First-principles data

According to RPBE, orthorhombic SrH₂ has an effective mass of electrons of 0.64 m₀.
In the lab, unstrained LiOsO3 (centrosymmetric R-3c) shows a = 5.07, c = 13.224 Å (300 K, neutron diffraction). According to r²SCAN, LiOsO3 in R-3c (+3% biaxial strain in the (0001) plane) has an a-axis lattice constant of 5.243 angstrom, a length of lattice vector c of 12.63 angstrom, a volumetric mass density of 8.123 g/cm^3, a mean distance to the closest neighbouring atom of 1.957 angstrom, a minimum first-shell distance around Li of 1.982 angstrom and a distance from Li to its farthest first-shell neighbor of 1.982 angstrom.
According to MACE-MPA-0 (machine-learned potential), BaCaSn2O6 in P4/mmm has a Voigt–Reuss–Hill shear modulus of 80.13 GPa, a VRH Young's modulus of 202.3 GPa, a C11 of 262.8 GPa, a C12 of 87.45 GPa, a C13 of 77.53 GPa and a C33 of 266.6 GPa.
At the PBE0@PBE level, a 2D form of ordered In₀.₅Ga₀.₅Te shows a calculated E_g (direct) of 2.709 eV.
At the GGA-PBE level, Al₃BP₄ in Cm, #8 shows a P-site bond distance averaged over the first neighbor shell of 2.249 angstrom.
According to LAK, ZnSnN₂ in Ima2, #46 (remark: doubtful) has a D(E) averaged from about 0.2 eV below to about 0.2 eV above E_F of 0.019 states/eV per atom.
At the LDA level, ZrSSe in P3m1, #156 shows a calculated E_g (direct) of 1.122 eV.
According to GGA-PBE, ordered Ga₀.₅Al₀.₅N in P3m1, #156 (-1.5% equibiaxial strain in (112̄0)) has a volume per atom of 11.0 Å^3/atom.